{"compound": "PtSi₂Zr₂", "space_group": "Immm, orthorhombic", "method": "BEEF-vdW", "mean atomic volume [A^3/atom]": 17.1}
{"compound": "GaIn₃Se₂Y₄", "space_group": "Pm, monoclinic", "system": "+1.6% strain applied along the [010] axis", "method": "r²SCAN", "near-Fermi-level density of states (DOS, window half-width ≈ 0.2 eV) [states/eV per atom]": 0.214, "strain-induced change in total energy [meV per atom]": 1.984, "tension-positive uniaxial stress [GPa]": 1.591}
{"compound": "Al₃InSb₅Tl", "space_group": "Imm2, orthorhombic", "method": "PET-OMat-S (machine-learned potential)", "mean atomic volume [A^3/atom]": 33.0}
{"compound": "Al₂As₂GaP", "space_group": "P3m1, trigonal", "system": "-1.2% biaxial strain parallel to (0001)", "method": "ωB97X", "calculated band gap Eg [eV]": 6.25}
{"compound": "BaZn", "space_group": "R3̄m, rhombohedral", "method": "LDA", "remark": "doubtful: it includes the strain energy of another functional's geometry", "relative energy E_rel vs. the CsCl-type polymorph [meV per atom]": -33.72}
{"compound": "Al₅IrPt₄", "space_group": "P4/m, tetragonal", "method": "HSE", "remark": "doubtful", "near-Fermi-level density of states (DOS, window half-width ≈ 0.2 eV) [states/eV per atom]": 0.247}
{"compound": "C₄N₄PtZn", "space_group": "P4₂/mcm, tetragonal", "method": "GGA-PBEsol", "frequency of the lowest Γ-point optical mode (negative values denote imaginary frequencies) [1/cm]": 38.36, "average electronic part of the relative permittivity": 2.781, "long-wavelength index of refraction (isotropic average)": 1.668, "birefringence Δn (ne − no)": 0.130}
{"compound": "Al₂InP₃", "space_group": "I4̄m2, tetragonal", "method": "HSE", "calculated smallest direct gap [eV]": 2.540}